Task: estimate the PBE+D3(BJ) result for a 2D sheet of ordered Hf0.5Zr0.5S2 in C2/m (1 layer).
Answer: cleavage energy 0.40 J/m^2